Computed values

Formula & Space group & System & Method & Remark & Electron effective mass [mₑ] \\
\hline
C$_{20}$F$_{14}$N$_4$ & P$\bar{1}$, triclinic & at 3 GPa & rVV10 & doubtful & 3.26 \\
MgAg2HfSe4 & I-4 & - & AM05 & doubtful & 0.39 \\
C$_2$N$_2$S & Pbca, orthorhombic & - & HSE06+D3(BJ) & - & 1.54 \\
NaAgO$_2$ & Pmmm, orthorhombic & - & MGGAC & - & 0.65 \\
In$_3$GaTe$_2$S$_2$ & F222, orthorhombic & - & DFT-r2SCAN & doubtful: the gap is so narrow that the bands may be inverted & 0.66 \\
Cs$_2$KRbSe$_6$ & Cm, monoclinic & - & DFT (LDA) & - & 0.55 \\
PbMg$_2$SeTe$_2$ & Cm, monoclinic & - & WC & - & 0.59 \\
CuSbSeTe & R-3m & - & rSCAN & - & 0.13 \\